DFT results

1. vanadium selenide (V2Se3) in P2_1/m, No. 11: r2SCAN logarithmic volume derivative of the magnetic moment 0.47, B 62.0 GPa
2. barium nickel platinum antimonide (Ba2NiPt4Sb3) in P-4m2, No. 115: r2SCAN logarithmic volume derivative of the magnetic moment 0.94, B 95.6 GPa
3. La3FeAg intermetallic in C2/m, No. 12: r2SCAN logarithmic volume derivative of the magnetic moment 1.04, B 33.3 GPa
4. Ba3YFe2O8 in P-3m1: r2SCAN+U logarithmic volume derivative of the magnetic moment 0.04, B 83.5 GPa
5. BaSrZn in I4mm: r2SCAN logarithmic volume derivative of the magnetic moment 2.37
6. manganese cobalt germanide (MnCoGe) in P3m1, No. 156: r2SCAN logarithmic volume derivative of the magnetic moment 0.98, B 125 GPa
7. CoNi2 intermetallic in Pnma, No. 62: r2SCAN logarithmic volume derivative of the magnetic moment 0.51, B 221 GPa
8. cobalt tin boride (Co10SnB3) in Fm-3m, No. 225: r2SCAN logarithmic volume derivative of the magnetic moment 1.33, B 227 GPa
9. Ba3Sr5 intermetallic in Cmmm, No. 65: r2SCAN logarithmic volume derivative of the magnetic moment 0.71, B 10.3 GPa
10. Ti6IrPd intermetallic in Pm-3, No. 200: r2SCAN logarithmic volume derivative of the magnetic moment 1.57, B 159 GPa
11. Ti3Fe2Cu intermetallic in P4/mmm, No. 123: r2SCAN logarithmic volume derivative of the magnetic moment 3.66, B 124 GPa
12. cerium iridium boride (Ce2Ir5B2) in R-3m, No. 166: r2SCAN logarithmic volume derivative of the magnetic moment 6.06, B 225 GPa
13. copper magnesium oxide (CuMg3O4) in Pm-3m, No. 221: r2SCAN logarithmic volume derivative of the magnetic moment 0.97, B 175 GPa
14. AlCrGeO6 in P4_2nm, No. 102: r2SCAN+U logarithmic volume derivative of the magnetic moment 2.95, B 238 GPa
15. Fe2Ir intermetallic in C2/m, No. 12: r2SCAN logarithmic volume derivative of the magnetic moment 0.51, B 224 GPa
16. silver cobalt sulfide (AgCo5S8) in F-43m, No. 216: r2SCAN logarithmic volume derivative of the magnetic moment 1.47, B 110 GPa
17. MnIrZnGa intermetallic in F-43m, No. 216: r2SCAN logarithmic volume derivative of the magnetic moment 0.52, B 166 GPa
18. V2MoCo intermetallic in P4/mmm, No. 123: r2SCAN logarithmic volume derivative of the magnetic moment 1.38, B 217 GPa
19. manganese rhodium telluride (MnRhTe) in F-43m, No. 216: r2SCAN logarithmic volume derivative of the magnetic moment 0.32, B 114 GPa
20. Zr2Cr3Fe intermetallic in Amm2, No. 38: r2SCAN logarithmic volume derivative of the magnetic moment 2.17, B 86.0 GPa
21. CrPt12Cu3 in P4/mmm: r2SCAN logarithmic volume derivative of the magnetic moment 0.89, B 243 GPa
22. Ti3Co2Ir intermetallic in P-3m1, No. 164: r2SCAN logarithmic volume derivative of the magnetic moment 1.52, B 188 GPa
23. Sc5Sn intermetallic in Cmmm, No. 65: r2SCAN logarithmic volume derivative of the magnetic moment 0.65, B 64.6 GPa
24. scandium cobalt germanide (Sc2Co3Ge) in P6_3/mmc, No. 194: r2SCAN logarithmic volume derivative of the magnetic moment 1.28, B 130 GPa